{"compound": "Y6ScGaN8", "space_group": "P2/m, No. 10", "method": "PBEsol", "remark": "doubtful: the gap is so narrow that the bands may be inverted", "hole mass (harmonic mean over directions) [m_e]": 0.369}
{"compound": "YMn3Ga9", "space_group": "C2/m, No. 12", "system": "uniaxial strain ∥ [001]: +3%", "method": "PET-OMat-S (machine-learned potential)", "energy relative to the unstrained cell [meV/atom]": 4.381, "uniaxial stress, positive in tension [GPa]": 2.925}
{"compound": "Mg2RuIn", "space_group": "P63/mmc, No. 194", "method": "r2SCAN", "formation energy [eV per atom]": -0.09}
{"compound": "In2NP", "space_group": "P3m1, No. 156", "method": "SevenNet-l3i5 (machine-learned potential)", "formation energy [eV per atom]": 0.07}
{"compound": "Pd2Al", "space_group": "P63/mmc, No. 194", "method": "LDA", "remark": "doubtful: it includes the strain energy of another functional's geometry", "formation energy [eV per atom]": -0.79}
{"compound": "CoNiPd2", "space_group": "P-6m2, No. 187", "method": "MACE-MPA-0 (machine-learned potential)", "volume [Å³ per atom]": 13.4}
{"compound": "BaTa4C6", "space_group": "P4/mmm, No. 123", "method": "SevenNet-0 (machine-learned potential)", "shear modulus (Hill average) [GPa]": 66.58, "Young's modulus (Hill average) [GPa]": 177.8, "elastic constant C11 [GPa]": 378.6, "elastic constant C12 [GPa]": 105.2, "elastic constant C13 [GPa]": 107.0, "elastic constant C33 [GPa]": 253.0}
{"compound": "TaNb2Ru8Co", "space_group": "Cm, No. 8", "system": "-1% biaxial strain parallel to (001)", "method": "PBEsol", "volume [Å³ per atom]": 13.8}